Simulation summary

LDA gives AlBPSb [P3m1] a calculated minimum vertical band gap of 1.313 eV.
mBJ predicts that α-lithium antimonide has an orientationally averaged effective hole mass (harmonic average) of 0.516 m_e.
PBEsol gives Ba2AlTaO6 (barium aluminum tantalate) [Fm-3m] a bulk elastic modulus of 176 GPa.
PBEsol predicts that half-Heusler ZrPtGe [F-43m] (on the lattice of TiPtGe) has a calculated minimum vertical band gap of 1.968 eV.
PBEsol predicts that ordered AlP0.5As0.5 [R-3m] has a cell volume per atom of 17.0 Å³ per atom.
r2SCAN gives fluorite-type AuGa2 (at 10 GPa) a density of electronic states g(E) within roughly 0.2 eV on either side of the Fermi level of 0.276 states/eV per atom, an average Fermi velocity of 11.78 10⁵ m/s, an unscreened plasma energy averaged over polarisation directions of 8.167 eV and a ρ0λ averaged over transport directions of 9.924 10⁻¹⁶ Ω m².
LDA predicts that half-Heusler LuPdSb (remark: doubtful: the gap is so narrow that the bands may be inverted) has an orientationally averaged effective hole mass (harmonic average) of 0.169 m_e.
LDA gives TlSe-type thallium indium diselenide an E_f of -0.48 eV/atom.